Calculated properties

the bcc Mo(110) / about 4 Å of melt-quenched MoO3 / bcc Mo(110) junction, the lowest in energy of 3 small samples, listed from the bottom up, close-packed rows parallel / r²SCAN (remark: a learned potential made the glass; the film has reacted with the leads) / net Bader charge of the lower Mo normalized to interface area 7.8 e/nm² / areal Bader charge density of the MoO3 -15.5 e/nm² / areal Bader charge density of the top Mo 7.8 e/nm²
bcc Mo(110) / 7 atomic planes of N-terminated rock-salt TiN(111) / fcc Cu(111) junction, bottom-up layer order, 10:9:12 surface meshes in the common cell, largest strain 1.9%, in-plane misorientation of close-packed rows 0° between layers 1 and 2 and 29° between layers 2 and 3 / r²SCAN (remark: an idealized interface) / net Bader charge of the lower Mo normalized to interface area 10.0 e/nm² / areal Bader charge density of the TiN -14.5 e/nm² / areal Bader charge density of the top Cu 4.5 e/nm²
bcc Mo(110)/CsCl-type RuAl(110) interface, stack given from the bottom up, 4/2 in-plane cell matching, maximum strain 2.8%, parallel close-packed rows / r²SCAN (remark: an idealized interface) / net Bader charge of the lower Mo normalized to interface area 0.7 e/nm² / Q_Bader/A of the upper RuAl -0.7 e/nm²
the bcc Mo(110) / fluorite AuAl2(110) junction, listed from the bottom up, matched at 4:1 surface cells, strained by up to 2.4%, close-packed rows parallel / r²SCAN (remark: an idealized interface) / net Bader charge of the lower Mo normalized to interface area -0.9 e/nm² / Q_Bader/A of the upper AuAl2 0.9 e/nm²
Mo/Ta2ON/Mo trilayer of bcc Mo(110) and approximately 10 Å of Ta2ON quenched from the melt, energetically most favorable of 3 small supercell samples, bottom-to-top layer order, in-plane alignment with close-packed rows parallel / r²SCAN (remark: a learned potential made the glass; the film is partly ordered) / net Bader charge of the lower Mo normalized to interface area -2.2 e/nm² / areal Bader charge density of the Ta2ON -0.4 e/nm² / areal Bader charge density of the top Mo 2.6 e/nm²